crystal	system	theory	remark	mean phonon energy (electron capture at charge +1) [meV]
Ge	C in an interstitial position	HSE06 hybrid DFT	an unsure finite-size correction; a lower state may be missing; a charge may not be stable; unreliable, as a larger cell changes the relaxation energy greatly; this method missed its lab check on levels	31